First-principles data

B19 WIr, -2.25% biaxial strain in the (010) plane | r2SCAN+rVV10 | density of states within about 0.2 eV of the Fermi level: 0.563 states/eV per atom | mean Fermi velocity: 6.094 10⁵ m/s | energy relative to the unstrained cell: 39.27 meV/atom | mean in-plane stress, positive in tension: -19.18 GPa
RbSnInBr6 [P312] | DFT-PBEsol | formation energy: -1.16 eV per atom
MnAu intermetallic [P4/mmm] | hybrid DFT (HSE06) | volume: 17.2 Å³ per atom
Ac₂NSeI [C2/m] | PET-MAD-S 1.6 (machine-learned potential) | bulk modulus: 39 GPa
LaTaSe4 [Cmc21] | DFT (r2SCAN) | formation energy: -1.31 eV per atom
TiPtS₄ (titanium platinum sulfide) [P3̄m1] | r2SCAN+D3(BJ) | density: 5.366 g/cm³ | mean distance to the nearest neighbour: 2.404 Å | lattice constant a: 3.480 Å | lattice constant c: 10.96 Å | mean distance from the S site to its 3 nearest neighbours: 2.404 Å
Na2AgAsSe4 [I-4], on the lattice of Na2AgAsS4 | DFT (r2SCAN) | lowest optical phonon at the zone centre (negative if imaginary): -48.81 cm⁻¹
HfCuSi₂ (hafnium copper silicide) [P4/nmm] | DFT (r2SCAN) | lattice constant a: 3.663 Å | lattice constant c: 8.976 Å | density: 8.224 g/cm³ | mean distance to the nearest neighbour: 2.523 Å | shortest distance from Hf to its first shell of neighbours: 2.727 Å | longest distance from Hf to its first shell of neighbours: 3.008 Å; vs experiment: a = 3.732, c = 8.99 Å (AsCuSiZr type, X-ray diffraction)
YScAl₂N₄ (yttrium scandium aluminum nitride) [R3m], -2.4% biaxial strain in the (10-10) plane | DFT-PBEsol | volume: 10.2 Å³ per atom
SrLaPt₂Ga₂ intermetallic [P3̄m1] | r2SCAN+SOC | volume: 23.5 Å³ per atom
IrIn6 [P4/mmm] | HISS | calculated band gap: 0.00 eV
La2YFe3Si6 [C2/m] | WC | density of states within about 0.4 eV of the Fermi level: 0.745 states/eV per atom
Nb₄AuGaC₂ (niobium gold gallium carbide) [P6̄m2] | DFT-PBEsol | formation energy: -0.56 eV per atom
GeTiO₄ [Cc] | DFT-PBEsol (remark: without LO-TO splitting) | highest zone-center phonon: 1003 cm⁻¹
Hg₂ZnCd₃Se₆ (mercury zinc cadmium selenide) [P1] | PET-OMat-S (machine-learned potential) | shear modulus (Hill average): 16.39 GPa | Young's modulus (Hill average): 43.84 GPa | highest zone-centre vibration of the computed cell: 185.9 cm⁻¹ | energy of mixing from HgZn2Se3 and HgCd2Se3 in the Cc structure: 3.546 meV/atom | Poisson's ratio (Hill average): 0.337 | longitudinal speed of sound in a polycrystal: 3.313 km/s
Mg3Cd3Se2Te4 [P3m1], -1% biaxial strain in the (0001) plane | DFT (r2SCAN) (remark: without LO-TO splitting) | highest zone-center phonon: 306 cm⁻¹
Zn₂PbO₄ (zinc lead oxide) [Fd3̄m] | DFT (r2SCAN) | formation energy: -1.30 eV per atom
Na₆OSe₂ [P3̄m1] | DFT (r2SCAN) | formation energy: -1.25 eV per atom
ordered Mg₀.₅Zn₀.₅Se [P4̄m2], +2.25% biaxial strain in the (001) plane | WC | volume: 25.3 Å³ per atom
NaLi₂YSb₂ (sodium lithium yttrium antimonide) [P3̄m1] | MACE-MPA-0 (machine-learned potential) | bulk modulus: 40 GPa
LiRbKAs (lithium rubidium potassium arsenide) [F4̄3m] | AM05 (remark: without LO-TO splitting) | highest zone-center phonon: 148 cm⁻¹
titanium monoaluminide [P4/mmm], on the lattice of MnAl | HSEsol (remark: without LO-TO splitting) | highest zone-center phonon: 370 cm⁻¹
V₆Mo₃TiCr₂ intermetallic [Immm] | HSE03 | calculated band gap: 0.00 eV
Ni₃Zn₃Si (nickel zinc silicide) [R3̄m] | DFT-PBEsol | phonon-limited resistivity at 300 K: 19.1 μΩ cm
SrMgGa₄ intermetallic [P6̄m2] | PET-OMAD-S (machine-learned potential) | volume: 20.6 Å³ per atom
Y₂Co₂RhGe (yttrium cobalt rhodium germanide) [C2/m] | DFT-PBEsol | formation energy: -0.57 eV per atom
Ta2Nb2CN [Pm], on the lattice of Ta2V2CN | DFT (r2SCAN) | electron-phonon coupling constant λ: 0.374 | electrons' mean free path at 300 K: 9.673 nm
Sc₃SiC [Pm3̄m] | MACE-MPA-0 (machine-learned potential) (remark: without LO-TO splitting) | highest zone-center phonon: 429 cm⁻¹
Ta3V2CN4 [P3m1] | DFT-PBEsol | bulk modulus: 339 GPa
carborundum [P6̄m2], -3% uniaxial strain along [0001], other dimensions held | r2SCAN+rVV10 | energy relative to the unstrained cell: 1.404 meV/atom | uniaxial stress, positive in tension: -1.046 GPa
LaZnGe (lanthanum zinc germanide) [Imma] | rev-vdW-DF2 (remark: doubtful: it includes the strain energy of another functional's geometry) | formation energy: -0.63 eV per atom
In3Ga3P4Sb2 [P3m1], +4.5% shear strain between [11-20] and [1-100] | DFT (r2SCAN) | lowest optical phonon at the zone centre (negative if imaginary): 27.80 cm⁻¹